Calculated properties

When a C atom (in a molecule with no bond to the surface; bonded to 3 C and Hf; one of 2 alike) of intact adsorbed Hf(MeCp)2Me(OMe) on α-cristobalite SiO2(101) with 4.9 single silanols per nm² (coverage 0.61 per nm²) is calculated with r²SCAN ΔSCF on r²SCAN+rVV10 geometries (remark: not checked against measurements), the core-level C 1s binding-energy shift (relative to C bonded to 3 C and Hf in gaseous Hf(MeCp)2Me(OMe)) is 0.13 eV.

When intact adsorbed ZrCp(NMe2)3 on fluorinated monoclinic HfO$_{2}$(-111) surface (18.3 F/nm²) (adsorption density 0.76 nm⁻²) is calculated with r²SCAN on r²SCAN+rVV10 geometries (remark: the surface is metastable, as it has a lower form; partly dissociated, with a bond stretched by over 18%; a bond of the surface opens), the adsorbate-induced vacuum level shift relative to the adsorbate-free surface is -2.07 eV.

We ran ωB97M-V/SMD//B3LYP-D4 with 12 explicit outer waters on the ligand-exchange equilibrium [Zn(H$_{2}$O)$_{6}$]²⁺ + C$_{10}$H$_{8}$N$_{2}$ ⇌ [Zn(C$_{10}$H$_{8}$N$_{2}$)(H$_{2}$O)$_{4}$]²⁺ + 2 H$_{2}$O in water (ligand, in any protonation state: 2,2′-bipyridine) (remark: this method missed its lab check; the method's mean absolute error on like measurements is 2.5 log units) and found that its base-10 logarithm of the binding constant K at 25 °C is 8.5 and its standard Gibbs free energy of reaction at 25 °C is -48.4 kJ/mol.

We ran r²SCAN+rVV10 on r²SCAN geometries on the recoil ejection of Cl from the surface of Cl-passivated Si(111) (one Cl per top-layer Si) (1.15 nm² cell at 0 K, topmost Cl with 1 Cl-Si bond to the surface, kick at 50° from the outward normal and a random open azimuth) (remark: the same calculation in r2SCAN missed its lab check on differences between elements' cohesive energies) and found that its rigid dissociation energy for loss of neutral Cl (no atoms relaxed) is 4.17 eV.